DFT-PBEsol predicts that CdGaSe2Br (space group P2/m) (remark: doubtful: the gap is so narrow that the bands may be crossed or inverted) has a calculated E_gap of 0.04 eV.
PBE0@PBE gives Ga₂Al₅As₇ (space group C2) (-3% biaxial strain in the (100) plane) a calculated E_gap of 2.37 eV.